Relaxed structures from a DFT study of these cases:
- C on N's site with added H near the interface of SiO2 on the polar faces of GaN
- C on N's site near the interface of SiO2 on the polar faces of GaN

They can include metastable forms and reference structures, such as a clean host or a free molecule. Learned potentials proposed many of the starting structures, and made any amorphous part.

A periodic cell (CGa79H7N74O73Si33, charge +2, net moment 2 μB), relaxed in r2SCAN:
267
Lattice="11.4786 0 0 -0.4415 11.4701 0 0.483 -0.349 25.1699" pbc="T T T"
N 2.322 8.831 0.403
N 8.492 7.202 0.515
N 4.604 11.103 0.573
N 9.41 4.183 0.691
N 3.261 5.719 0.71
N 0.15 6.461 0.693
N 5.426 8.012 0.664
N 1.887 0.436 0.824
N 1.029 3.449 0.832
N 6.3 4.938 0.771
N 10.72 9.545 0.821
N 7.733 10.346 0.833
N 10.323 1.169 0.882
N 7.212 1.931 0.857
N 4.125 2.712 0.9
Ga 4.08 9.344 1.209
Ga 3.72 0.87 1.309
Ga 8.079 5.443 1.313
Ga 1.902 7.051 1.253
Ga 10.292 7.72 1.254
Ga 7.218 8.546 1.327
Ga 1.04 10.066 1.312
Ga 6.771 0.112 1.357
Ga 9 2.423 1.413
Ga 2.777 3.979 1.421
Ga 11.157 4.728 1.361
Ga 5.009 6.229 1.405
Ga 0.57 1.687 1.484
Ga 5.895 3.196 1.462
Ga 9.467 10.875 1.486
N 1.918 7.034 3.237
N 10.271 7.76 3.239
N 4.107 9.304 3.206
N 6.764 0.102 3.311
N 3.687 0.874 3.286
N 2.779 3.973 3.345
N 11.169 4.715 3.312
N 8.084 5.485 3.273
N 5.001 6.254 3.325
N 7.205 8.52 3.276
N 1.037 10.054 3.269
N 0.598 1.666 3.403
N 8.976 2.426 3.359
N 5.88 3.181 3.388
N 9.432 10.832 3.407
Ga 1.924 0.363 3.947
Ga 4.084 2.661 3.946
Ga 0.14 6.513 3.905
Ga 8.529 7.254 3.944
Ga 5.431 8.047 3.936
Ga 2.363 8.804 3.925
Ga 10.758 9.528 3.942
Ga 4.555 11.073 3.935
Ga 10.306 1.155 4.011
Ga 7.215 1.879 3.951
Ga 1.015 3.461 3.986
Ga 9.403 4.22 3.954
Ga 6.33 4.983 3.965
Ga 3.228 5.761 3.95
Ga 7.651 10.303 3.96
N 1.903 0.367 5.902
N 7.207 1.87 5.885
N 4.053 2.666 5.893
N 1.01 3.455 5.919
N 9.392 4.22 5.897
N 6.302 4.956 5.92
N 3.247 5.756 5.9
N 0.142 6.513 5.879
N 8.518 7.254 5.905
N 5.442 8.031 5.909
N 2.363 8.817 5.886
N 10.76 9.543 5.895
N 7.653 10.299 5.916
N 4.557 11.08 5.902
N 10.304 1.149 5.958
Ga 5.845 3.126 6.397
Ga 6.772 0.099 6.548
Ga 3.654 0.874 6.538
Ga 8.955 2.431 6.515
Ga 2.76 3.988 6.543
Ga 11.162 4.724 6.525
Ga 1.92 7.032 6.51
Ga 10.283 7.781 6.543
Ga 9.43 10.806 6.539
Ga 0.61 1.663 6.555
Ga 8.071 5.465 6.584
Ga 5.006 6.249 6.582
Ga 7.208 8.528 6.58
Ga 4.122 9.304 6.562
Ga 1.027 10.071 6.57
N 5.846 3.026 8.364
H 6.373 3.902 8.378
N 1.934 7.054 8.44
N 6.782 0.1 8.511
N 3.658 0.921 8.493
N 0.627 1.677 8.515
N 8.938 2.437 8.451
N 2.731 4.029 8.491
N 11.153 4.719 8.475
N 10.291 7.824 8.498
N 4.123 9.342 8.536
N 1.036 10.107 8.549
N 9.453 10.813 8.491
C 7.981 5.522 8.597
N 4.967 6.317 8.571
N 7.211 8.564 8.55
Ga 10.302 1.163 9.017
Ga 0.164 6.532 9.016
Ga 7.217 1.868 9.137
Ga 4.035 2.74 9.063
Ga 9.414 4.181 9.143
Ga 4.552 11.148 9.125
Ga 1.927 0.406 9.232
Ga 0.991 3.46 9.196
Ga 3.198 5.788 9.21
Ga 8.559 7.311 9.24
Ga 5.452 8.108 9.22
Ga 2.341 8.807 9.151
Ga 10.774 9.56 9.218
Ga 7.702 10.337 9.18
Ga 6.303 5.387 9.552
N 10.242 1.207 10.892
N 4.012 2.793 10.939
N 0.231 6.547 10.882
N 7.13 1.981 11.073
N 9.363 4.229 11.076
N 3.232 5.789 11.132
N 2.385 8.822 11.097
N 7.752 10.391 11.124
N 4.544 11.18 11.104
N 0.907 3.449 11.215
N 8.531 7.305 11.231
N 5.487 8.078 11.248
N 1.943 0.436 11.287
N 10.806 9.516 11.252
N 6.207 5.013 11.414
Ga 4.132 9.378 11.511
Ga 11.126 4.874 11.629
Ga 6.806 0.177 11.712
Ga 3.761 1.077 11.749
Ga 0.438 1.588 11.729
Ga 8.926 2.425 11.678
Ga 10.37 7.631 11.711
Ga 9.548 10.929 11.696
Ga 5.727 3.134 11.76
Ga 2.729 4.018 11.811
Ga 1.895 7.032 11.809
Ga 8.062 5.492 11.857
Ga 7.28 8.649 11.916
Ga 1.107 10.063 11.923
Ga 4.872 6.332 12.07
O 10.644 6.055 13.081
O 10.967 0.363 13.19
O 4.891 2.069 13.208
H 2.75 3.926 13.332
H 1.691 6.963 13.317
O 6.637 -0.156 13.444
O 8.939 2.015 13.437
O 8.219 5.287 13.624
O 7.409 8.952 13.703
O 1.461 9.77 13.659
O 4.785 6.458 13.869
Si 9.824 0.951 14.27
Si 9.643 5.588 14.299
Si 7.07 10.372 14.416
O 8.495 11.141 14.741
Si 4.968 2.443 14.825
O 6.062 3.657 14.882
O 3.545 10.653 14.934
O 10.191 4.258 14.995
O 3.092 8.093 15.005
Si 2.357 9.531 14.964
Si 3.892 6.705 15.2
O 3.517 2.924 15.339
O 2.802 5.489 15.34
O 9.638 6.84 15.319
O 10.577 1.685 15.489
O 5.438 1.206 15.737
O 1.001 3.472 15.731
O 6.092 10.248 15.713
Si 10.91 3.2 15.977
Si 2.501 4.024 15.959
Si 4.727 11.088 15.966
O 7.361 5.86 16.051
Si 6.776 4.331 16.182
O 1.48 9.684 16.296
Si 8.511 6.955 16.466
O 4.752 6.802 16.605
O 7.909 3.312 16.712
O 8.146 8.525 16.666
O 10.434 9.895 16.846
O 5.618 4.453 17.317
O 10.353 3.348 17.506
O 2.656 4.126 17.541
Si 0.429 9.615 17.49
Si 8.963 9.665 17.495
O 4.202 10.811 17.471
O 8.033 10.975 17.687
Si 5.264 5.935 17.901
O 9.106 6.488 17.898
Si 8.815 3.205 18.064
O 0.492 8.167 18.237
O 0.823 10.776 18.562
O 6.596 6.43 18.726
O 8.559 1.819 18.836
Si 2.731 4.897 18.939
Si 4.817 -0.121 18.985
Si 7.946 0.337 18.992
O 4.07 5.813 18.981
O 9.334 9.211 19.016
O 6.35 0.36 19.134
O 8.35 4.362 19.11
Si 8.13 5.968 19.086
O 3.886 1.199 19.2
O 1.451 5.849 19.192
Si 0.963 7.346 19.553
O 2.825 3.687 19.992
O 3.98 10.139 20.022
Si 1.096 -0.126 20.068
O 1.497 1.437 20.189
Si 2.978 2.105 20.197
O 2.216 8.13 20.215
O 8.058 11.075 20.34
Si 9.349 10.11 20.371
O 8.591 6.595 20.499
O 10.615 11.098 20.538
O 11.212 7.2 20.62
Si 2.818 9.445 20.928
O 1.645 10.555 21.083
Si 9.761 7.385 21.289
O 9.391 8.952 21.489
O 3.743 2.068 21.626
O 5.498 0.074 22.281
O 3.228 8.998 22.46
Si 4.675 1.378 22.685
O 9.73 6.784 22.833
O 5.884 2.27 23.374
O 1.193 7.553 23.447
O 5.703 8.924 23.357
O 11.147 4.515 23.516
O 9.756 2.203 23.635
O 5.001 4.323 23.569
O 8.486 4.474 23.58
O 2.392 4.927 23.561
O 1.11 1.161 23.706
O 7.008 6.495 23.667
O 4.369 6.784 23.722
O 7.783 -0.273 23.8
O 8.249 8.596 23.84
Si 2.271 8.68 23.751
O 9.907 10.607 23.805
Ga 5.602 10.66 23.776
O 3.689 0.837 23.882
Ga 0.83 5.828 23.904
O 1.514 10.123 23.884
Si 9.86 3.744 24.042
Ga 6.748 4.464 24.003
Si 8.6 7.036 23.951
Ga 10.843 0.855 24.074
Si 3.823 5.297 24.099
Si 5.753 7.545 24.074
Si 2.252 0.197 24.239
Si 8.443 10.138 24.233
H 7.713 1.548 25.002
H 1.513 3.051 24.977
H 11.153 9.321 24.975
H 4.675 2.404 25.054

A periodic cell (CGa79H7N74O73Si33, charge +2, net moment 2 μB), relaxed in r2SCAN:
267
Lattice="11.4786 0 0 -0.4415 11.4701 0 0.483 -0.349 25.1699" pbc="T T T"
N 2.315 8.853 0.406
N 8.484 7.225 0.523
N 4.599 11.127 0.587
N 9.403 4.204 0.706
N 3.253 5.737 0.718
N 0.145 6.483 0.691
N 5.416 8.031 0.674
N 1.882 0.457 0.831
N 1.026 3.466 0.837
N 6.293 4.96 0.785
N 10.713 9.573 0.823
N 7.722 10.371 0.84
N 10.312 1.193 0.893
N 7.204 1.953 0.868
N 4.123 2.729 0.903
Ga 10.29 7.746 1.245
Ga 4.072 9.367 1.215
Ga 3.713 0.891 1.324
Ga 8.073 5.466 1.318
Ga 1.895 7.073 1.252
Ga 7.208 8.573 1.33
Ga 1.035 10.088 1.316
Ga 6.764 0.138 1.377
Ga 8.988 2.443 1.431
Ga 2.775 3.993 1.427
Ga 11.157 4.748 1.357
Ga 4.999 6.25 1.414
Ga 0.562 1.704 1.49
Ga 5.887 3.215 1.473
Ga 9.457 10.898 1.494
N 1.912 7.058 3.234
N 10.276 7.789 3.23
N 4.102 9.327 3.211
N 6.757 0.137 3.334
N 3.683 0.898 3.301
N 11.175 4.736 3.309
N 8.082 5.512 3.291
N 4.994 6.27 3.337
N 7.196 8.548 3.278
N 1.036 10.076 3.272
N 0.587 1.682 3.409
N 8.959 2.45 3.382
N 5.873 3.209 3.399
N 2.781 3.982 3.352
N 9.422 10.856 3.415
Ga 9.413 4.243 3.944
Ga 3.209 5.775 3.946
Ga 0.136 6.536 3.901
Ga 8.535 7.295 3.92
Ga 5.423 8.068 3.936
Ga 2.359 8.825 3.931
Ga 10.757 9.559 3.939
Ga 1.918 0.384 3.957
Ga 10.294 1.179 4.027
Ga 7.194 1.917 3.996
Ga 4.089 2.679 3.982
Ga 1.017 3.472 3.986
Ga 6.33 5.002 3.957
Ga 7.64 10.332 3.973
Ga 4.548 11.093 3.951
N 1.89 0.382 5.909
N 7.176 1.922 5.937
N 4.04 2.657 5.928
N 1.024 3.445 5.916
N 9.45 4.232 5.883
N 6.074 4.93 5.9
N 3.175 5.764 5.887
N 0.123 6.535 5.878
N 8.559 7.344 5.87
N 5.433 8.049 5.904
N 2.359 8.835 5.893
N 10.768 9.599 5.891
N 7.639 10.322 5.928
N 4.551 11.095 5.915
N 10.282 1.178 5.972
Ga 11.234 4.721 6.538
Ga 1.892 7.057 6.518
Ga 6.761 0.124 6.574
Ga 3.635 0.871 6.564
Ga 0.597 1.667 6.575
Ga 8.938 2.461 6.551
Ga 5.786 3.108 6.575
Ga 2.758 3.983 6.565
H 6.771 5.112 6.623
Ga 4.875 6.318 6.592
Ga 10.332 7.865 6.553
Ga 7.193 8.55 6.594
Ga 4.119 9.323 6.583
Ga 1.033 10.096 6.588
Ga 9.416 10.835 6.554
Ga 8.525 5.652 6.696
N 1.935 7.048 8.443
N 6.768 0.135 8.529
N 3.641 0.889 8.511
N 0.61 1.669 8.53
N 8.92 2.457 8.475
N 5.815 3.195 8.504
N 2.718 4.004 8.504
N 11.159 4.718 8.48
C 8.022 5.532 8.548
N 4.973 6.271 8.54
N 10.294 7.831 8.499
N 9.441 10.815 8.502
N 7.208 8.557 8.55
N 4.14 9.311 8.55
N 1.032 10.098 8.561
Ga 10.28 1.168 9.04
Ga 0.168 6.533 9.03
Ga 4.035 2.708 9.093
Ga 4.548 11.127 9.147
Ga 7.158 1.944 9.154
Ga 0.989 3.448 9.222
Ga 9.416 4.188 9.19
Ga 3.204 5.764 9.205
Ga 5.469 8.02 9.23
Ga 2.348 8.798 9.162
Ga 10.768 9.562 9.238
Ga 7.684 10.348 9.191
Ga 1.913 0.396 9.257
Ga 6.254 4.955 9.255
Ga 8.552 7.309 9.261
N 10.23 1.189 10.91
N 0.228 6.528 10.889
N 3.98 2.756 10.969
N 7.121 1.958 11.094
N 9.372 4.201 11.102
N 3.225 5.762 11.119
N 2.382 8.799 11.104
N 7.743 10.37 11.131
N 4.535 11.151 11.123
N 0.897 3.43 11.232
N 8.527 7.289 11.221
N 5.49 8.048 11.239
N 1.929 0.412 11.302
N 6.209 4.946 11.266
N 10.796 9.495 11.263
Ga 4.135 9.341 11.514
Ga 6.798 0.16 11.723
Ga 0.427 1.568 11.748
Ga 8.911 2.409 11.7
Ga 11.12 4.857 11.651
Ga 10.363 7.604 11.726
Ga 9.537 10.91 11.71
Ga 3.75 1.047 11.78
Ga 5.712 3.117 11.76
Ga 2.721 3.999 11.823
Ga 8.008 5.461 11.786
Ga 1.902 7.006 11.812
Ga 7.27 8.623 11.918
Ga 1.101 10.038 11.931
Ga 4.916 6.265 11.982
O 10.631 6.055 13.083
O 10.961 0.342 13.202
O 4.873 2.035 13.222
H 2.727 3.935 13.344
H 1.68 6.926 13.317
O 6.642 -0.169 13.457
O 8.92 1.98 13.454
O 8.175 5.314 13.568
O 7.403 8.934 13.704
O 1.451 9.753 13.668
O 4.815 6.375 13.797
Si 9.818 0.928 14.283
Si 9.593 5.582 14.267
Si 7.07 10.353 14.425
Si 4.948 2.421 14.833
O 8.5 11.111 14.759
O 6.05 3.631 14.88
O 3.174 8.082 14.899
Si 2.38 9.49 14.945
O 3.534 10.647 14.944
O 10.125 4.236 14.955
Si 3.939 6.675 15.127
O 3.498 2.912 15.347
O 2.821 5.489 15.309
O 9.619 6.824 15.3
O 10.578 1.679 15.489
O 0.971 3.513 15.671
O 6.089 10.232 15.721
O 5.421 1.192 15.756
Si 10.887 3.211 15.944
Si 2.481 4.034 15.928
O 7.369 5.825 16.046
Si 4.722 11.071 15.972
Si 6.768 4.302 16.178
O 1.517 9.556 16.296
O 4.788 6.786 16.542
Si 8.506 6.938 16.458
O 7.893 3.278 16.713
O 8.148 8.511 16.659
O 10.461 9.85 16.836
O 5.609 4.438 17.311
O 10.345 3.368 17.478
O 2.595 4.141 17.514
Si 0.454 9.56 17.482
Si 8.984 9.642 17.482
O 4.203 10.777 17.477
O 8.075 10.968 17.674
Si 5.267 5.935 17.861
O 9.108 6.478 17.89
Si 8.816 3.199 18.053
O 0.489 8.13 18.262
O 0.862 10.74 18.53
O 6.594 6.424 18.703
O 8.583 1.812 18.831
Si 2.732 4.894 18.915
O 4.054 5.835 18.922
Si 4.844 -0.15 18.985
Si 7.975 0.325 18.975
O 9.341 9.187 19.006
O 6.378 0.329 19.112
O 8.345 4.354 19.1
Si 8.126 5.962 19.075
O 3.926 1.177 19.206
O 1.453 5.825 19.24
Si 0.967 7.325 19.582
Si 1.122 -0.138 20.026
O 2.881 3.674 19.95
O 4.009 10.114 20.029
O 1.513 1.43 20.127
Si 2.998 2.092 20.171
O 2.217 8.122 20.237
O 8.084 11.069 20.328
Si 9.368 10.097 20.352
O 8.587 6.591 20.49
O 10.643 11.078 20.497
O 11.214 7.18 20.647
Si 2.831 9.443 20.929
O 1.669 10.567 21.063
Si 9.754 7.379 21.288
O 9.4 8.95 21.483
O 3.715 2.059 21.625
O 5.488 0.084 22.286
O 3.228 9.012 22.47
Si 4.661 1.388 22.683
O 9.712 6.789 22.838
O 5.873 2.283 23.363
O 5.699 8.946 23.375
O 11.139 4.531 23.53
O 1.183 7.575 23.454
O 9.745 2.223 23.647
O 4.994 4.339 23.582
O 8.475 4.491 23.596
O 2.386 4.946 23.566
O 1.103 1.185 23.72
O 6.999 6.517 23.677
O 4.361 6.802 23.731
O 7.776 -0.247 23.805
O 8.248 8.62 23.845
Si 2.264 8.701 23.755
O 9.9 10.631 23.812
Ga 5.595 10.685 23.788
O 3.685 0.854 23.891
Ga 0.823 5.848 23.902
O 1.507 10.145 23.885
Ga 6.738 4.487 24.014
Si 8.59 7.059 23.956
Ga 10.836 0.878 24.084
Si 9.85 3.762 24.054
Si 3.816 5.314 24.107
Si 5.743 7.565 24.084
Si 2.246 0.218 24.245
Si 8.435 10.164 24.239
H 7.708 1.567 25.013
H 1.513 3.063 24.983
H 11.145 9.356 24.977
H 4.674 2.415 25.058

A periodic cell (CGa79H7N74O73Si33, charge +1, net moment 1 μB), relaxed in r2SCAN:
267
Lattice="11.4786 0 0 -0.4415 11.4701 0 0.483 -0.349 25.1699" pbc="T T T"
N 2.31 8.843 0.437
N 8.469 7.195 0.507
N 4.602 11.107 0.602
N 9.392 4.173 0.698
N 6.257 4.874 0.747
N 3.23 5.729 0.717
N 0.126 6.475 0.712
N 5.419 8.006 0.686
N 1.895 0.453 0.85
N 1.018 3.46 0.844
N 10.717 9.555 0.829
N 7.73 10.349 0.846
N 10.323 1.179 0.904
N 7.204 1.915 0.892
N 4.114 2.715 0.963
Ga 10.261 7.727 1.246
Ga 4.079 9.343 1.209
Ga 3.725 0.874 1.342
Ga 11.133 4.733 1.349
Ga 8.025 5.425 1.25
Ga 1.887 7.058 1.256
Ga 7.209 8.542 1.314
Ga 1.037 10.082 1.315
Ga 6.765 0.104 1.38
Ga 8.984 2.42 1.424
Ga 2.77 3.989 1.427
Ga 5.005 6.197 1.363
Ga 0.571 1.696 1.495
Ga 5.886 3.173 1.509
Ga 9.463 10.882 1.49
N 8.073 5.485 3.247
N 1.904 7.04 3.25
N 10.26 7.767 3.245
N 4.097 9.311 3.22
N 6.758 0.109 3.347
N 3.684 0.88 3.332
N 11.161 4.716 3.313
N 4.995 6.248 3.316
N 7.203 8.528 3.275
N 1.03 10.059 3.285
N 0.59 1.668 3.42
N 8.956 2.423 3.382
N 5.872 3.173 3.429
N 2.773 3.967 3.366
N 9.426 10.835 3.419
Ga 9.39 4.224 3.936
Ga 6.332 4.975 3.939
Ga 3.216 5.76 3.929
Ga 0.127 6.515 3.896
Ga 8.517 7.249 3.924
Ga 5.426 8.052 3.899
Ga 2.356 8.807 3.929
Ga 10.75 9.531 3.944
Ga 1.918 0.366 3.96
Ga 10.294 1.159 4.015
Ga 7.196 1.888 4.002
Ga 4.088 2.668 3.993
Ga 1.007 3.464 3.988
Ga 7.644 10.306 3.966
Ga 4.55 11.072 3.955
N 1.9 0.366 5.922
N 7.175 1.904 5.949
N 1.008 3.449 5.927
N 9.396 4.219 5.886
N 6.327 4.965 5.897
N 3.239 5.748 5.892
N 0.137 6.514 5.883
N 8.516 7.261 5.9
N 5.445 8.047 5.886
N 2.363 8.811 5.907
N 10.757 9.546 5.905
N 7.643 10.312 5.931
N 4.552 11.079 5.93
N 10.292 1.151 5.969
N 4.078 2.679 5.954
Ga 5.028 6.245 6.439
Ga 8.944 2.437 6.52
Ga 2.756 3.978 6.549
Ga 11.161 4.72 6.514
Ga 1.912 7.022 6.503
Ga 10.277 7.784 6.542
Ga 9.424 10.809 6.543
Ga 6.762 0.117 6.57
Ga 3.653 0.878 6.556
Ga 0.599 1.658 6.558
Ga 5.854 3.197 6.553
Ga 8.086 5.466 6.568
Ga 7.207 8.535 6.571
Ga 4.126 9.304 6.572
Ga 1.024 10.067 6.578
H 4.076 6.969 8.248
N 6.761 0.142 8.536
N 3.635 0.879 8.515
N 0.6 1.649 8.522
N 8.91 2.452 8.457
N 5.792 3.224 8.511
N 2.694 3.965 8.505
N 11.153 4.715 8.468
N 4.894 6.383 8.479
N 1.953 7.02 8.456
N 10.283 7.819 8.501
N 7.232 8.583 8.547
N 9.444 10.811 8.5
C 7.954 5.562 8.57
N 4.145 9.298 8.566
N 1.031 10.079 8.565
Ga 10.267 1.166 9.019
Ga 0.148 6.53 9.008
Ga 7.147 1.955 9.137
Ga 4.026 2.688 9.089
Ga 9.402 4.203 9.104
Ga 4.543 11.127 9.142
Ga 1.903 0.383 9.243
Ga 0.949 3.423 9.2
Ga 2.341 8.791 9.174
Ga 10.76 9.551 9.223
Ga 7.692 10.369 9.185
Ga 6.25 4.929 9.3
Ga 3.069 5.652 9.298
Ga 8.545 7.302 9.25
Ga 5.543 8.112 9.284
N 10.216 1.194 10.894
N 0.222 6.531 10.875
N 3.962 2.757 10.973
N 9.334 4.225 11.038
N 7.103 1.97 11.087
N 2.373 8.794 11.121
N 7.735 10.38 11.134
N 4.527 11.152 11.129
N 0.872 3.427 11.219
N 3.2 5.747 11.174
N 8.514 7.302 11.23
N 1.917 0.411 11.296
N 6.174 4.958 11.283
N 5.489 8.059 11.268
N 10.79 9.498 11.268
Ga 4.12 9.35 11.531
Ga 11.091 4.856 11.608
Ga 6.792 0.171 11.72
Ga 0.412 1.567 11.736
Ga 8.901 2.424 11.662
Ga 10.353 7.608 11.709
Ga 9.532 10.918 11.696
Ga 3.734 1.043 11.771
Ga 5.693 3.115 11.77
Ga 7.996 5.475 11.771
Ga 1.87 7.012 11.835
Ga 2.686 3.966 11.853
Ga 7.282 8.64 11.939
Ga 1.091 10.044 11.942
Ga 4.902 6.274 12.007
O 10.621 6.032 13.059
O 10.97 0.365 13.188
O 4.869 2.049 13.229
H 1.64 6.947 13.338
O 8.95 2.029 13.429
H 2.665 3.884 13.371
O 6.646 -0.139 13.46
O 8.176 5.281 13.551
O 7.399 8.961 13.723
O 1.476 9.793 13.681
O 4.804 6.382 13.817
Si 9.83 0.965 14.263
Si 9.587 5.579 14.252
Si 7.076 10.389 14.432
O 8.509 11.152 14.739
Si 4.955 2.442 14.838
O 6.057 3.652 14.875
O 3.171 8.097 14.9
O 10.131 4.263 14.983
Si 2.397 9.518 14.963
O 3.562 10.661 14.963
Si 3.931 6.691 15.149
O 3.504 2.933 15.347
O 2.816 5.505 15.336
O 9.605 6.85 15.253
O 10.589 1.705 15.476
O 0.979 3.532 15.701
O 6.113 10.275 15.74
O 5.432 1.221 15.767
Si 10.894 3.228 15.959
Si 2.492 4.043 15.957
O 7.369 5.858 16.021
Si 4.739 11.101 16.002
Si 6.777 4.331 16.169
O 1.552 9.586 16.322
Si 8.517 6.962 16.437
O 4.783 6.812 16.557
O 7.903 3.311 16.708
O 8.194 8.54 16.662
O 10.513 9.878 16.859
O 5.619 4.463 17.299
O 10.348 3.367 17.491
O 2.635 4.122 17.538
Si 0.503 9.6 17.525
Si 9.036 9.662 17.5
O 4.219 10.814 17.501
O 8.129 10.989 17.684
Si 5.272 5.952 17.87
O 9.122 6.474 17.855
Si 8.813 3.216 18.059
O 0.533 8.167 18.302
O 0.914 10.797 18.555
O 6.611 6.451 18.683
O 8.569 1.832 18.834
Si 2.756 4.875 18.945
O 4.071 5.832 18.936
Si 4.88 -0.172 19.034
Si 8.016 0.325 18.996
O 9.391 9.206 19.02
O 6.425 0.274 19.138
O 8.348 4.377 19.097
Si 8.142 5.987 19.059
O 1.464 5.807 19.22
O 3.997 1.166 19.295
Si 0.999 7.309 19.601
O 2.917 3.666 19.983
O 4.038 10.05 20.013
Si 1.201 -0.131 20.084
O 2.274 8.058 20.248
O 1.647 1.411 20.297
Si 3.13 2.104 20.304
O 8.155 11.088 20.343
Si 9.438 10.113 20.373
O 8.607 6.639 20.452
O 10.703 11.106 20.512
O 11.239 7.151 20.655
Si 2.882 9.384 20.948
O 1.699 10.48 21.076
Si 9.777 7.374 21.298
O 9.476 8.957 21.49
O 3.961 2.188 21.687
O 5.37 0.03 22.32
O 3.262 8.934 22.473
Si 4.845 1.461 22.805
O 9.674 6.745 22.817
O 5.745 8.945 23.404
O 4.934 4.458 23.505
O 11.075 4.573 23.537
O 1.138 7.63 23.501
O 6.058 2.221 23.582
O 9.786 2.209 23.618
O 8.378 4.405 23.636
O 2.338 5.021 23.562
O 1.135 1.179 23.731
O 6.984 6.544 23.652
O 7.802 -0.26 23.804
O 4.284 6.898 23.799
O 8.325 8.619 23.838
Si 2.3 8.689 23.774
O 9.928 10.632 23.829
Ga 5.615 10.686 23.765
Ga 0.773 5.884 23.913
Si 8.54 7.033 23.933
O 1.636 10.18 23.882
O 3.718 0.999 23.953
Si 9.805 3.75 24.039
Ga 6.617 3.99 23.957
Ga 10.87 0.876 24.092
Si 3.788 5.368 24.084
Si 5.746 7.544 24.08
Si 8.458 10.155 24.241
Si 2.321 0.26 24.255
H 7.657 1.53 25.035
H 1.512 3.054 24.99
H 11.147 9.329 24.982
H 4.677 2.389 25.117
